We ran DFT (PBEsol) on GaB2N3 (Imm2) (-1.6% biaxial strain in the (001) plane) and found that its maximum first-shell bond length around nitrogen is 1.618 Å and its out-of-plane strain ε_⊥ for the (001) orientation is 1.062 %.